Computed values

Formula & Space group & Case & Method & Remark & Result \\
\hline
ScNiGe & P63mc & on the lattice of ScNiSn & TPSS & - & density of states within about 0.2 eV of the Fermi level 0.785 states/eV per atom \\
BaMg$_{4}$La & F$\bar{4}$3m & - & PBEsol & - & density of states within about 0.2 eV of the Fermi level 0.962 states/eV per atom; shear modulus (Hill average) 15.82 GPa; Young's modulus (Hill average) 40.34 GPa; elastic constant C11 50.14 GPa; elastic constant C12 19.72 GPa; elastic constant C44 16.25 GPa \\
In$_{3}$BAsSb$_{3}$ & R3m & - & PBEsol & - & density of states within about 0.2 eV of the Fermi level 0.107 states/eV per atom; shear modulus (Hill average) 23.48 GPa; Young's modulus (Hill average) 61.21 GPa; elastic constant C11 78.44 GPa; elastic constant C12 35.88 GPa; elastic constant C13 32.73 GPa \\
BaPt$_{3}$ & R$\bar{3}$m & [11$\bar{2}$0] axis strained uniaxially by -1.5% & PBEsol & - & density of states within about 0.2 eV of the Fermi level 0.552 states/eV per atom; mean Fermi velocity 5.479 10⁵ m/s; energy relative to the unstrained cell 3.985 meV/atom; uniaxial stress, positive in tension -3.587 GPa \\
TiRu$_{2}$RhAl$_{2}$ & Cmmm & - & TM & - & density of states within about 0.2 eV of the Fermi level 0.392 states/eV per atom \\
InGaSb$_{2}$ & R3m & - & r2SCAN+SOC & - & density of states within about 0.2 eV of the Fermi level 0.019 states/eV per atom \\
HfZr$_{3}$C & Pm$\bar{3}$m & - & LDA & - & density of states within about 0.2 eV of the Fermi level 1.064 states/eV per atom; shear modulus (Hill average) 65.58 GPa; Young's modulus (Hill average) 171.0 GPa; elastic constant C11 236.9 GPa; elastic constant C12 99.30 GPa; elastic constant C44 63.50 GPa \\
Zn$_{3}$Ge & Pm$\bar{3}$m & - & HSE06 & - & density of states within about 0.2 eV of the Fermi level 0.342 states/eV per atom \\
SrRhAl$_{6}$ & P4/mmm & - & vdW-DF-cx & - & density of states within about 0.2 eV of the Fermi level 0.349 states/eV per atom \\
Ti$_{5}$S$_{4}$ & I4/m & - & PBEsol & - & density of states within about 0.2 eV of the Fermi level 0.783 states/eV per atom; shear modulus (Hill average) 55.26 GPa; Young's modulus (Hill average) 141.0 GPa; elastic constant C11 155.5 GPa; elastic constant C12 97.58 GPa; elastic constant C13 57.85 GPa \\
VTiCN & I4$_{1}$md & - & optB88-vdW & - & density of states within about 0.2 eV of the Fermi level 0.516 states/eV per atom \\
La3AuGa2 & P4/mmm & -1.5% biaxial strain in the (001) plane & optPBE-vdW & - & density of states within about 0.2 eV of the Fermi level 0.991 states/eV per atom; energy relative to the unstrained cell 1.418 meV/atom; mean in-plane stress, positive in tension -0.376 GPa \\
NbIrAl$_{2}$ & P4/mmm & - & r2SCAN-L & - & density of states within about 0.2 eV of the Fermi level 0.283 states/eV per atom; mean Fermi velocity 6.328 10⁵ m/s \\
TaTiW$_{2}$ & P2/m & - & r2SCAN+SOC & - & density of states within about 0.2 eV of the Fermi level 1.042 states/eV per atom; mean Fermi velocity 3.863 10⁵ m/s \\
ScIn$_{2}$Al & P4/mmm & - & PBEsol & - & density of states within about 0.2 eV of the Fermi level 0.458 states/eV per atom; shear modulus (Hill average) 38.29 GPa; Young's modulus (Hill average) 97.80 GPa; elastic constant C11 127.5 GPa; elastic constant C12 44.01 GPa; elastic constant C13 47.93 GPa \\
Ti$_{4}$BN$_{3}$ & Pm$\bar{3}$m & - & v2-sregTM & - & density of states within about 0.2 eV of the Fermi level 0.357 states/eV per atom \\
GeSiCSn & R3m & - & r2SCAN+SOC & - & density of states within about 0.2 eV of the Fermi level 0.024 states/eV per atom \\
Sc$_{3}$GaC & P6$_{3}$/mmc & - & HSE12s & - & density of states within about 0.2 eV of the Fermi level 0.129 states/eV per atom \\
SnGe3 & P-4m2 & - & TPSS & - & density of states within about 0.2 eV of the Fermi level 0.063 states/eV per atom \\
LaZn$_{3}$Si & P4mm & - & LDA & - & density of states within about 0.2 eV of the Fermi level 0.337 states/eV per atom \\
Sc$_{2}$SbS & P$\bar{6}$m2 & - & AM05+SOC & - & density of states within about 0.2 eV of the Fermi level 0.519 states/eV per atom; mean Fermi velocity 3.818 10⁵ m/s \\
Mg$_{3}$Sc$_{3}$Pt$_{2}$ & P$\bar{6}$2m & - & optB88-vdW & doubtful & density of states within about 0.2 eV of the Fermi level 0.759 states/eV per atom \\
YHfIr$_{2}$Al & I$\bar{4}$m2 & lattice parameters set to YTiIr$_{2}$Al values & HSEsol & - & density of states within about 0.2 eV of the Fermi level 0.529 states/eV per atom \\
Au$_{4}$SnSiBi$_{4}$ & Pm & - & PBEsol & - & density of states within about 0.2 eV of the Fermi level 0.471 states/eV per atom \\
NiIn$_{2}$SnBi & P3m1 & - & PBEsol & - & density of states within about 0.2 eV of the Fermi level 0.488 states/eV per atom; shear modulus (Hill average) 19.36 GPa; Young's modulus (Hill average) 52.40 GPa; elastic constant C11 78.39 GPa; elastic constant C12 49.52 GPa; elastic constant C13 51.18 GPa \\
ScZr$_{3}$ & P4/mmm & - & AM05 & - & density of states within about 0.2 eV of the Fermi level 1.506 states/eV per atom; mean Fermi velocity 2.639 10⁵ m/s \\
TiTaSb & I4/mmm & +1.8% shear, axes [001] and [110] & r2SCAN & - & density of states within about 0.2 eV of the Fermi level 0.574 states/eV per atom; energy relative to the unstrained cell 0.791 meV/atom; shear stress 0.728 GPa \\
Hf4ZnAlO2 & P-6m2 & - & r2SCAN & - & density of states within about 0.2 eV of the Fermi level 0.683 states/eV per atom \\
Ag$_{2}$In$_{3}$ & P$\bar{3}$m1 & - & PBEsol & - & density of states within about 0.2 eV of the Fermi level 0.395 states/eV per atom \\
BaIr & R-3m & - & LAK & - & density of states within about 0.2 eV of the Fermi level 1.346 states/eV per atom; mean Fermi velocity 2.930 10⁵ m/s \\
Ti$_{4}$Mo$_{3}$Ir & Pmmm & - & LDA & - & density of states within about 0.2 eV of the Fermi level 1.132 states/eV per atom \\
CaLaPt4 & F-43m & - & WC & - & density of states within about 0.2 eV of the Fermi level 0.748 states/eV per atom \\